| Formula | Space group | Case | Functional | Remark | Result |
|---|---|---|---|---|---|
| monoclinic gallium oxide | - | pair made of Hf incorporated on the Ga sublattice and Mg incorporated on the Ga sublattice, q = +1, S = 1/2, 6-fold and 6-fold coordinated Ga sites with mean O–Ga distances of 2.00 and 2.00 Å, approximate C1 symmetry | HSE06 | - | total spin population on the Ga atoms -0.01 electrons; total spin population on the Hf atoms 0.00 electrons; total spin population on the Mg atoms 0.00 electrons; total spin population on the O atoms 1.02 electrons |
| alpha-gallium nitride | - | pair made of Sc incorporated on the Ga sublattice and a vacant N site, charge q = -1, electron spin 1, symmetry ≈ Cs | PBEsol on HSE06 geometries | the ground state is unsure | total spin population on the Ga atoms 0.92 electrons; total spin population on the N atoms 0.63 electrons; total spin population on the Sc atoms 0.45 electrons |
| HZO | #7 | pair made of Ga incorporated on the Hf sublattice and a H interstitial defect, polar orthorhombic, layer-by-layer Hf/Zr ordering on (001), defect charge -1, total spin 1/2, defect point group ≈ C1 | HSE06 | this charge is never the stable one | total spin population on the Ga atoms 0.32 electrons; total spin population on the H atoms 0.23 electrons; total spin population on the Hf atoms 0.02 electrons; total spin population on the O atoms 0.38 electrons; total spin population on the Zr atoms 0.04 electrons |
| zinc-blende gallium phosphide | - | Ge incorporated on the P sublattice, defect charge 0, electron spin 1/2, point symmetry ~C1 | r²SCAN on HSE06 geometries | sensitive to the k-mesh | total spin population on the Ga atoms 0.22 electrons; total spin population on the Ge atoms 0.21 electrons; total spin population on the P atoms 0.57 electrons |
| quartz (silica) | #154 | pair made of Ga incorporated on the Si sublattice and a K interstitial defect, defect charge +1, electron spin 1/2, point symmetry ~C1 | r²SCAN on HSE06 geometries | HSE06, which gave the structure, may spread the hole too far | total spin population on the Ga atoms -0.01 electrons; total spin population on the K atoms 0.00 electrons; total spin population on the O atoms 1.02 electrons; total spin population on the Si atoms -0.01 electrons |
| IGZO | #10 | W incorporated on the In sublattice, Ga and Zn ordered in rows, charge +1, spin 1, on the In site with 6 O at a mean 2.19 Å, about C2h symmetry | HSE06 | sensitive to the k-mesh | total spin population on the Ga atoms 0.01 electrons; total spin population on the In atoms 0.07 electrons; total spin population on the O atoms 0.38 electrons; total spin population on the W atoms 1.54 electrons; total spin population on the Zn atoms 0.01 electrons |
| monoclinic ZrO2 | P21/c | Ga on Zr's site next to N on O's site, charge -1, spin 1/2, on the O site with 3 Zr at a mean 2.09 Å, about C1 symmetry | PBEsol on HSE06 geometries | this charge is never the stable one | total spin population on the Ga atoms 0.00 electrons; total spin population on the N atoms 0.82 electrons; total spin population on the O atoms 0.18 electrons; total spin population on the Zr atoms 0.00 electrons |